DFT results

1. Al2NP (space group R3m), pressure: 7.5 GPa: vdW-DF2 mean atomic volume 15 Å³/atom
2. CdPb3Se3Te (space group R3m): DFT (LDA) mean atomic volume 30 Å³/atom
3. Ga2AlP2Sb (space group I-4m2), at 1.5 GPa: SCAN mean atomic volume 22 Å³/atom
4. Cs3F3O3Te (space group R3): DFT-r2SCAN mean atomic volume 22 Å³/atom